First-principles data

* Fe2Na3S4 (Cm): r²SCAN+rVV10 formation energy -0.97 eV/atom